DFT results

According to AMSET in r²SCAN with spin-orbit coupling, tetragonal AlMg2AgTe4 [I-42m] (temperature: 300, carriers: holes, doping: 19) has an AMSET hole drift mobility at T = 300 K of 39 cm² V⁻¹ s⁻¹, a p-type Seebeck coefficient S (10¹⁹ cm⁻³, 300 K, AMSET) of 298 μV K⁻¹ and a maximum p-type power factor at 300 K from AMSET of 14.3 μW/(cm K²).
According to AMSET without the carriers' screening of phonons (r²SCAN's bands fitted to HSE06's, with spin-orbit coupling), rhombohedral GaCdSbS [R3m] has an AMSET hole drift mobility at T = 300 K of 472 cm² V⁻¹ s⁻¹, a maximum p-type power factor at 300 K from AMSET of 7.1 μW/(cm K²), a p-type Seebeck coefficient S (10¹⁹ cm⁻³, 300 K, AMSET) of 153 μV K⁻¹, a peak p-type ZT at 300 K with an assumed lattice thermal conductivity of 0.19, a hole drift mobility along the second-best axis at T = 300 K from AMSET of 690 cm² V⁻¹ s⁻¹ and a Fröhlich scattering rate for holes in the pristine material at 300 K of 19.0 per ps.
At the AMSET without the carriers' screening of phonons (r²SCAN's bands fitted to HSE06's, with spin-orbit coupling) level, tetragonal InZn2AgTe4 [I-42m] shows an AMSET hole drift mobility at T = 300 K of 103 cm² V⁻¹ s⁻¹, a maximum p-type power factor at 300 K from AMSET of 10.0 μW/(cm K²), a p-type Seebeck coefficient S (10¹⁹ cm⁻³, 300 K, AMSET) of 245 μV K⁻¹, a peak p-type ZT at 300 K with an assumed lattice thermal conductivity of 0.22, a hole drift mobility along the second-best axis at T = 300 K from AMSET of 111 cm² V⁻¹ s⁻¹ and a Fröhlich scattering rate for holes in the pristine material at 300 K of 35.0 per ps.
At the AMSET without the carriers' screening of phonons (r²SCAN's bands fitted to HSE06's, with spin-orbit coupling) level, tetragonal AlHg2AgTe4 [I-42m] shows an AMSET hole drift mobility at T = 300 K of 36 cm² V⁻¹ s⁻¹, a maximum p-type power factor at 300 K from AMSET of 7.0 μW/(cm K²), a p-type Seebeck coefficient S (10¹⁹ cm⁻³, 300 K, AMSET) of 288 μV K⁻¹, a peak p-type ZT at 300 K with an assumed lattice thermal conductivity of 0.18, a hole drift mobility along the second-best axis at T = 300 K from AMSET of 34 cm² V⁻¹ s⁻¹ and a Fröhlich scattering rate for holes in the pristine material at 300 K of 85.0 per ps.
According to AMSET (r²SCAN's bands fitted to HSE06's, with spin-orbit coupling), trigonal AlGaCu2O4 [P-3m1] (temperature: 300, bands: hse06, carriers: holes, doping: 19) has an AMSET hole drift mobility at T = 300 K of 15 cm² V⁻¹ s⁻¹, a hole drift mobility along the second-best axis at T = 300 K from AMSET of 20 cm² V⁻¹ s⁻¹, a polar optical phonon (POP) fraction of intrinsic hole scattering at 300 K of 60 %, a Fröhlich scattering rate for holes in the pristine material at 300 K of 20.5 per ps, a hole mobility at p = 10¹⁹ cm⁻³ and 300 K (AMSET) of 7 cm² V⁻¹ s⁻¹ and an AMSET-predicted p-type electrical conductivity at a carrier density of 10¹⁹ cm⁻³ and T = 300 K of 12 S/cm.
According to AMSET without the carriers' screening of phonons (r²SCAN's bands fitted to HSE06's, with spin-orbit coupling), tetragonal SnCd2GeP4 [I-4] has an AMSET hole drift mobility at T = 300 K of 251 cm² V⁻¹ s⁻¹, a maximum p-type power factor at 300 K from AMSET of 17.4 μW/(cm K²), a p-type Seebeck coefficient S (10¹⁹ cm⁻³, 300 K, AMSET) of 243 μV K⁻¹, a peak p-type ZT at 300 K with an assumed lattice thermal conductivity of 0.30, a hole drift mobility along the second-best axis at T = 300 K from AMSET of 195 cm² V⁻¹ s⁻¹ and a Fröhlich scattering rate for holes in the pristine material at 300 K of 15.1 per ps.
According to AMSET without the carriers' screening of phonons (r²SCAN's bands fitted to HSE06's, with spin-orbit coupling), orthorhombic Ga4Se3 [Pnnm] (temperature: 300, bands: hse06, carriers: holes, doping: 19) has an AMSET hole drift mobility at T = 300 K of 58 cm² V⁻¹ s⁻¹, a hole drift mobility along the second-best axis at T = 300 K from AMSET of 28 cm² V⁻¹ s⁻¹, a polar optical phonon (POP) fraction of intrinsic hole scattering at 300 K of 94 %, a Fröhlich scattering rate for holes in the pristine material at 300 K of 71.5 per ps, a hole mobility at p = 10¹⁹ cm⁻³ and 300 K (AMSET) of 48 cm² V⁻¹ s⁻¹ and an AMSET-predicted p-type electrical conductivity at a carrier density of 10¹⁹ cm⁻³ and T = 300 K of 77 S/cm.
According to AMSET without the carriers' screening of phonons (r²SCAN's bands fitted to HSE06's, with spin-orbit coupling), clinoenstatite-type MgGeO3 has an AMSET hole drift mobility at T = 300 K of 9 cm² V⁻¹ s⁻¹, a maximum p-type power factor at 300 K from AMSET of 2.3 μW/(cm K²), a p-type Seebeck coefficient S (10¹⁹ cm⁻³, 300 K, AMSET) of 385 μV K⁻¹, a peak p-type ZT at 300 K with an assumed lattice thermal conductivity of 0.07, a hole drift mobility along the second-best axis at T = 300 K from AMSET of 4 cm² V⁻¹ s⁻¹ and a Fröhlich scattering rate for holes in the pristine material at 300 K of 87.6 per ps.
According to AMSET without the carriers' screening of phonons (r²SCAN's bands fitted to HSE06's, with spin-orbit coupling), tetragonal CdBeGe2P4 [I-4] has an AMSET hole drift mobility at T = 300 K of 448 cm² V⁻¹ s⁻¹, a maximum p-type power factor at 300 K from AMSET of 22.1 μW/(cm K²), a p-type Seebeck coefficient S (10¹⁹ cm⁻³, 300 K, AMSET) of 267 μV K⁻¹, a peak p-type ZT at 300 K with an assumed lattice thermal conductivity of 0.47, a hole drift mobility along the second-best axis at T = 300 K from AMSET of 465 cm² V⁻¹ s⁻¹ and a Fröhlich scattering rate for holes in the pristine material at 300 K of 8.1 per ps.
At the AMSET without the carriers' screening of phonons (r²SCAN's bands fitted to HSE06's, with spin-orbit coupling) level, orthorhombic TiTl2O3 [Pnma] shows an AMSET hole drift mobility at T = 300 K of 2 cm² V⁻¹ s⁻¹, a maximum p-type power factor at 300 K from AMSET of 4.2 μW/(cm K²), a p-type Seebeck coefficient S (10¹⁹ cm⁻³, 300 K, AMSET) of 498 μV K⁻¹, a peak p-type ZT at 300 K with an assumed lattice thermal conductivity of 0.11, a hole drift mobility along the second-best axis at T = 300 K from AMSET of 2 cm² V⁻¹ s⁻¹ and a Fröhlich scattering rate for holes in the pristine material at 300 K of 257.5 per ps.
Experiment gives ScCuO2 (phase not stated) a hole mobility of 0.2 cm²/(V s). According to AMSET (r²SCAN's bands fitted to HSE06's, with spin-orbit coupling), 2H-ScCuO2 (temperature: 300, bands: hse06, carriers: holes, doping: 19) has an AMSET hole drift mobility at T = 300 K of 12 cm² V⁻¹ s⁻¹, a hole drift mobility along the second-best axis at T = 300 K from AMSET of 17 cm² V⁻¹ s⁻¹, a polar optical phonon (POP) fraction of intrinsic hole scattering at 300 K of 97 %, a Fröhlich scattering rate for holes in the pristine material at 300 K of 46.9 per ps, a hole mobility at p = 10¹⁹ cm⁻³ and 300 K (AMSET) of 7 cm² V⁻¹ s⁻¹ and an AMSET-predicted p-type electrical conductivity at a carrier density of 10¹⁹ cm⁻³ and T = 300 K of 11 S/cm.